Computed values

According to DFT-r2SCAN, Ag$_{2}$CO$_{3}$ (space group P2$_{1}$/m, no. 11) (pressure: 12 GPa) has a Debye temperature from elastic constants of 303.6 K.
At the HSEsol level, Au$_{3}$Ag$_{4}$ (space group Immm, no. 71) (under uniaxial strain of +1.2% in the [010] direction) shows a mean atomic volume of 16.9 Å³ per atom.
At the PET-OMat-S (machine-learned potential) level, TaWV$_{2}$C$_{4}$ (space group P2/m, no. 10) shows a G$_{Hill}$ of 181.5 GPa, a polycrystalline Young's modulus (Hill) of 452.5 GPa, a Poisson's ratio (Voigt–Reuss–Hill average) of 0.246, a longitudinal wave velocity of the polycrystalline aggregate of 7.104 km s⁻¹, a S-wave velocity of the polycrystalline material of 4.121 km s⁻¹ and a Debye temperature from elastic constants of 632.1 K.
According to DFT-r2SCAN, SrMgO$_{2}$ (space group P4/nmm, no. 129) (remark: without LO-TO splitting) has a highest Γ-point phonon frequency of 631 cm^-1.
According to rigid-ion Morse (force field), ZnAl2SnO6 (space group R3) has a mean atomic volume of 9.7 Å³ per atom.
At the DFT-r2SCAN level, SnCSi$_{3}$ (space group Cm, no. 8) shows an average bond length from Sn to its 4 closest atoms of 2.489 Å and an average bond length from C to its 4 closest atoms of 2.072 Å.
At the N12 level, ordered In$_{0.8}$Ga$_{0.2}$P$_{0.6}$As$_{0.4}$ (space group R3m, no. 160) (under uniaxial strain of +1.5% in the [11-20] direction) (remark: doubtful: the gap is so narrow that the bands may be crossed or inverted) shows a calculated min. direct gap of 0.100 eV.
At the SCAN level, NaPt2Se3 (space group R-3m) shows a calculated min. direct gap of 0.941 eV.
According to DFT-r2SCAN, SrHfNiAs$_{2}$ (space group I-4m2, no. 119) (fixed SrTiNiAs$_{2}$ cell) has a lowest zone-centre optic mode frequency (negative when imaginary) of 88.28 cm^-1.
According to DFT-HSE06, Ta$_{2}$CrCo (space group Fm-3m, no. 225) (remark: without LO-TO splitting) has a highest Γ-point phonon frequency of 278 cm^-1.
At the AM05 level, Pb$_{6}$S$_{5}$Se (space group C2/m, no. 12) (remark: doubtful: it includes the strain energy of another functional's geometry) shows an E$_{form}$ of -0.49 eV atom⁻¹.
According to DFT-r2SCAN, CaLiBi (space group I4/mmm, no. 139) (fixed CaMgBi cell) has a mean NN distance of 3.138 Å and an avg. NN distance at the Li site (12 neighbors) of 3.306 Å.
At the DFT-PBEsol level, TiTaAl$_{6}$ (space group C2/m, no. 12) shows a Debye temperature from elastic constants of 579.5 K.
At the DFT-r2SCAN level, LaYGaSn (space group Amm2) shows an electronic DOS in a window of about ±0.2 eV centered on the Fermi energy of 0.764 states/eV per atom, a Fermi velocity averaged over the Fermi surface of 2.926 10⁵ m/s, a Drude plasma energy ħω_p averaged over directions of 2.912 eV and a mean ρ$_{0}$ × λ over crystal directions of 20.96 10⁻¹⁶ Ω m².
According to DFT-PBEsol, KVCl$_{6}$ (space group R-3, no. 148) has a mean atomic volume of 24.5 Å³ per atom.
According to PET-OMAD-S (machine-learned potential), Ga$_{4}$Bi$_{3}$Sb (space group P-43m, no. 215) has a G$_{Hill}$ of 18.48 GPa, a polycrystalline Young's modulus (Hill) of 48.32 GPa, a highest phonon frequency at q = 0 for the cell used in the calculation of 190.3 cm^-1, a ΔE$_{mix}$ vs. F-43m GaSb and F-43m GaBi of 4.834 meV/atom, a Poisson's ratio (Voigt–Reuss–Hill average) of 0.308 and a longitudinal wave velocity of the polycrystalline aggregate of 3.102 km s⁻¹.
At the rVV10 level, 2H-SnS$_{2}$ shows a calculated band-gap energy of 0.99 eV. In the lab, it shows a band gap of 2.31 eV.
At the DFT (LDA) level, Pb3Bi2Te6 (space group R-3m) shows a bulk elastic modulus of 44 GPa.
According to PET-MAD-S 1.6 (machine-learned potential), BaPdAg$_{2}$ (space group R-3m, no. 166) has an E$_{form}$ of -0.30 eV atom⁻¹.
According to DFT-PBEsol, Zr3InB (space group Pm-3m) has a Drude plasma energy ħω_p averaged over directions of 3.329 eV, a mean ρ$_{0}$ × λ over crystal directions of 16.79 10⁻¹⁶ Ω m², a Poisson's ratio (Voigt–Reuss–Hill average) of 0.224, a longitudinal wave velocity of the polycrystalline aggregate of 5.855 km s⁻¹, a S-wave velocity of the polycrystalline material of 3.490 km s⁻¹ and a Debye temperature from elastic constants of 426.2 K.
According to DFT-HSE06, ordered Ga$_{0.8}$Al$_{0.2}$As$_{0.2}$P$_{0.8}$ (space group R3m, no. 160) has a calculated band-gap energy of 1.98 eV.
According to RPA@r2SCAN, HfRu$_{2}$B$_{2}$ (space group I4/mmm, no. 139) has an E$_{form}$ of -0.43 eV atom⁻¹.
According to DFT (LDA), YNi$_{4}$Sn (space group Cmmm, no. 65) has an electronic DOS in a window of about ±0.4 eV centered on the Fermi energy of 0.783 states/eV per atom.
At the DFT-HSE06 level, K$_{2}$TiRuO$_{6}$ (space group Fm-3m, no. 225) shows an electronic DOS in a window of about ±0.2 eV centered on the Fermi energy of 0.372 states/eV per atom, a G$_{Hill}$ of 115.9 GPa, a polycrystalline Young's modulus (Hill) of 288.7 GPa, an elastic tensor component C$_{11}$ of 368.5 GPa, an elastic tensor component C$_{12}$ of 99.43 GPa and an elastic tensor component C$_{44}$ of 104.9 GPa.